Calculations on CCHCHCO(ads) → CHCHC(ads) + CO(ads) on Ir(100) with rev-vdW-DF2 yield a breaking C–C bond length in the transition state of 1.65 Å, a transition-state imaginary-mode wavenumber with immobile slab atoms, sign dropped of 201 cm^-1, a q_Bader(ads) at the TS of -0.48 e and a ZPE correction to the forward barrier of -0.06 eV. With rev-vdW-DF2, we obtain for CHCCHCHCHC(ads) → CCHCHCHC(ads) + CH(ads) on Pt(111) a breaking C–C bond length in the transition state of 1.91 Å, a transition-state imaginary-mode wavenumber with immobile slab atoms, sign dropped of 490 cm^-1, a q_Bader(ads) at the TS of -0.37 e and a ZPE correction to the forward barrier of -0.09 eV. Calculations on the elementary step CH₂CH* → CH₂* + CH* on RuAl(110) with mixed Al/Ru termination with rev-vdW-DF2 yield a breaking C–C bond length in the transition state of 2.07 Å, a transition-state imaginary-mode wavenumber with immobile slab atoms, sign dropped of 316 cm^-1, a q_Bader(ads) at the TS of -1.28 e and a ZPE correction to the forward barrier of -0.14 eV. With rev-vdW-DF2, we obtain for the reaction cyclo[C(CHC)CCHCHCH]* → cyclo[C(CH)CCHCHCH]* + C* on Al-terminated Ni2Al3(10-11) a breaking C–C bond length in the transition state of 2.25 Å, a transition-state imaginary-mode wavenumber with immobile slab atoms, sign dropped of 156 cm^-1, a q_Bader(ads) at the TS of -4.41 e and a ZPE correction to the forward barrier of -0.05 eV.